DFT results

Mn at the Σ3 (111)[1-10] symmetric tilt grain boundary (coherent twin) in fcc Rh, substituting for Rh, 5.33 solute atoms per nm²; PBEsol + Landauer transport (remark: the same calculation in r2SCAN missed its lab check on pure metals' clean boundaries; what a magnetic solute adds depends strongly on the functional; may not be converged); RA_doped − RA_clean: 0.155 fΩ m²; resistance-area product: 0.233 fΩ m²; 1 − T̄ (T̄ = mean electron transmission probability): 33.9 %; Landauer–Büttiker conductance per unit area: 1.455 ×10¹⁵ S/m²
Cl-doped Σ9 (221)[11̄0] symmetric tilt grain boundary in fcc Cu, substitutional (Cu replaced), solute loading 1.3 atoms per nm²; PBEsol + Landauer transport (remark: the same calculation in r2SCAN missed its lab check on pure metals' clean boundaries); RA_doped − RA_clean: 0.184 fΩ m²; resistance-area product: 0.429 fΩ m²; 1 − T̄ (T̄ = mean electron transmission probability): 32.8 %; Landauer–Büttiker conductance per unit area: 0.7655 ×10¹⁵ S/m²
Sn at the (10-12)[1-210] symmetric tilt grain boundary in hcp Ru, substituting for Ru, 5.84 solute atoms per nm²; LAK + Landauer transport (remark: the same calculation in r2SCAN missed its lab check on pure metals' clean boundaries; may not be converged); RA_doped − RA_clean: 0.291 fΩ m²; resistance-area product: 0.841 fΩ m²; 1 − T̄ (T̄ = mean electron transmission probability): 59.5 %; Landauer–Büttiker conductance per unit area: 0.7072 ×10¹⁵ S/m²
hydrogen at a Σ13 (431)[1̄11] symmetrical tilt grain boundary in body-centered cubic molybdenum, interstitial solute, N/A = 3.95 nm⁻²; LAK + Landauer transport (remark: the same calculation in r2SCAN missed its lab check on pure metals' clean boundaries; may not be converged); RA_doped − RA_clean: -0.029 fΩ m²; resistance-area product: 0.833 fΩ m²; 1 − T̄ (T̄ = mean electron transmission probability): 48.6 %; Landauer–Büttiker conductance per unit area: 0.5837 ×10¹⁵ S/m²
zinc on the Al sublattice at the Σ5 (210)[001] symmetric tilt grain boundary in L1₂-ordered Al₃Sc, 2.68 solutes per nm² of boundary; LAK + Landauer transport (remark: the same calculation in r2SCAN missed its lab check on pure metals' clean boundaries; may not be converged); RA_doped − RA_clean: 0.34 fΩ m²; resistance-area product: 1.91 fΩ m²; 1 − T̄ (T̄ = mean electron transmission probability): 52.3 %; Landauer–Büttiker conductance per unit area: 0.2742 ×10¹⁵ S/m²
interstitial N at the Σ5 (210)[001] symmetric tilt grain boundary in CsCl-type RuAl, 2.51 solute atoms per nm²; PBEsol + Landauer transport (remark: the same calculation in r2SCAN missed its lab check on pure metals' clean boundaries; may not be converged); RA_doped − RA_clean: 0.53 fΩ m²; resistance-area product: 2.22 fΩ m²; 1 − T̄ (T̄ = mean electron transmission probability): 74.9 %; Landauer–Büttiker conductance per unit area: 0.3366 ×10¹⁵ S/m²
P-doped Σ3 (111)[11̄0] coherent twin grain boundary of fcc Ir, substitutional (Ir replaced), solute loading 5.21 atoms per nm²; PBEsol + Landauer transport (remark: the same calculation in r2SCAN missed its lab check on pure metals' clean boundaries; may not be converged); RA_doped − RA_clean: 0.467 fΩ m²; resistance-area product: 0.564 fΩ m²; 1 − T̄ (T̄ = mean electron transmission probability): 51.9 %; Landauer–Büttiker conductance per unit area: 0.9210 ×10¹⁵ S/m²
substitutional Si on the Ni site at the Σ5(210)[001] symmetric tilt grain boundary of CsCl-type NiAl, 1.36 solutes per nm² of boundary; r²SCAN + Landauer transport (remark: this method missed its lab check on pure metals' clean boundaries; may not be converged); RA_doped − RA_clean: 0.075 fΩ m²; resistance-area product: 0.892 fΩ m²; 1 − T̄ (T̄ = mean electron transmission probability): 47.6 %; Landauer–Büttiker conductance per unit area: 0.5332 ×10¹⁵ S/m²